When Y₄Ni₃Cu (001) (space group Pmm2) (outermost layer Y, subsurface Ni, Ni, Y and Y) is calculated with r2SCAN, the E_vac − E_F is 2.78 eV.